Within r2SCAN+rVV10, the etch step (*O)2SiF2 + CF4(g) → (*O)SiF3 + *OCF3 (CF4 breaking the Si-O back bond; once the site has reacted with 1 HF) on α-cristobalite SiO2(101) with 4.9 F per nm² (1.63 nm² cell) is found to have a Si–F distance of the newly created bond at the product geometry of 1.56 Å and an O–C distance of the newly created bond at the product geometry of 1.36 Å.
The etch step (*O)2(*SiH)SiF + HF(g) + H2O(g) → (*O)2SiF2 + *SiH2 + H2O(g) (HF breaking the Si-Si dimer bond, with H2O as the proton's relay; O inserted in two of its back bonds) on mono-H-terminated Si(100)-(2×1) (one H bonded to each dimer atom) (surface unit cell of 1.18 nm²) was studied in r2SCAN+rVV10, where its equilibrium length of the newly formed Si-F bond in the optimized product structure equals 1.57 Å and its equilibrium length of the newly formed Si-H bond in the optimized product structure equals 1.49 Å.